Computed values

HSE run on TiTlAuAg2O4 (P-42m) finished: E_f = -0.89 eV per atom
BEEF-vdW run on MgSnSe2 (P3m1) finished: E_f = -0.82 eV per atom
r²SCAN run on ZnCuMn3Hf (R3m) (remark: doubtful: a missing or small moment may come from starting with too little spin, or none) finished: E_f = 0.19 eV per atom
WC run on InAgSiSe4 (I-4) finished: E_f = -0.42 eV per atom
BEEF-vdW run on PbSnAu2Ag2O4 (C2) finished: E_f = -0.62 eV per atom
optB86b-vdW run on Cd4SnTe5 (I4/mmm) (remark: doubtful: it includes the strain energy of another functional's geometry) finished: E_f = -0.29 eV per atom
GGA-PBEsol run on ZnY5 (P4/mmm) finished: E_f = -0.10 eV per atom
r²SCAN run on CdBeSe2 (Cm) finished: E_f = -0.80 eV per atom
MS-PBEl run on CuAgInPd (P4mm) finished: E_f = -0.08 eV per atom
LDA run on Y6AlCr2N3 (C2/m) (remark: not the ground state; doubtful: it includes the strain energy of another functional's geometry) finished: E_f = -0.66 eV per atom
PET-OMAD-S (machine-learned potential) run on Ir2B3 (P63/mmc) finished: E_f = -0.14 eV per atom
r²SCAN run on GaAl3O4 (P1) finished: E_f = -2.40 eV per atom
SevenNet-0 (machine-learned potential) run on Zn2Pt3La (P6/mmm) finished: E_f = -0.85 eV per atom
r²SCAN run on BeCd3S2Se2 (R3m) finished: E_f = -0.57 eV per atom
SevenNet-l3i5+D3(BJ) (machine-learned potential) run on SbScSe2Te (Cm) finished: E_f = -0.88 eV per atom
MACE-MPA-0 (machine-learned potential) run on Al2W3TaTi4 (P4mm) finished: E_f = -0.18 eV per atom
HSE run on BeCu2GeTe4 (I-42m) finished: E_f = -0.25 eV per atom
GGA-PBEsol run on Al3ZnSc2 (Pmm2) finished: E_f = -0.47 eV per atom
r2SCAN+SOC run on InTaTiC (P-6m2) finished: E_f = -0.70 eV per atom
HSE run on Pt2CaB2C (I4/mmm) (remark: doubtful: it includes the strain energy of another functional's geometry) finished: E_f = -0.57 eV per atom
r²SCAN run on Ir2As2TeSe (P21) finished: E_f = -0.53 eV per atom
HSE06+D3(BJ) run on TiTe2S (P21/m) finished: E_f = -0.84 eV per atom
RPA@r2SCAN run on BiTlSTe (R3m) finished: E_f = -0.43 eV per atom
HSE run on Zn2ZrCd (P4/mmm) finished: E_f = -0.16 eV per atom
GGA-PBEsol run on Pb3Mn2Se2Te3 (R3m) (remark: not the ground state) finished: E_f = -0.24 eV per atom
GGA-PBEsol run on Y2S3 (P-3m1) finished: E_f = -2.06 eV per atom [measured: Y2S3 (P21/m): formation enthalpy = -1180 kJ/mol (298 K)]
MACE-MPA-0 (machine-learned potential) run on Zr4Hf (Immm) finished: E_f = 0.01 eV per atom
GGA-PBEsol run on Y2Ga3N5 (Imm2) finished: E_f = -0.90 eV per atom
r2SCAN+D3(BJ) run on LaZnAs (P63/mmc) finished: E_f = -0.99 eV per atom
AM05 run on Ga2AuLa (R-3m) finished: E_f = -0.67 eV per atom
PET-MAD-S 1.6 (machine-learned potential) run on RbMgP (P4/nmm) finished: E_f = -0.79 eV per atom
r²SCAN run on CuNiNb (I4mm) finished: E_f = -0.05 eV per atom